{"formula": "the reaction SiBr2N(CH3)2* → SiBrN(CH3)2* + Br* on Si-terminated TiSi(210) (axes b < c < a)", "xc": "RPBE//rev-vdW-DF2", "activation energy from the adsorbed reactant [eV]": 0.00}
{"formula": "conversion of the adsorbed aluminum complex Al(acac)(CH3) to Al(CH3)* and acac* on RhAl(110) terminated by a plane of aluminum and rhodium atoms", "case": "acac: acetylacetonate", "xc": "optB88-vdW//rev-vdW-DF2", "remark": "the same calculation in rev-vdW-DF2 missed its lab check", "activation energy from the adsorbed reactant [eV]": 1.37}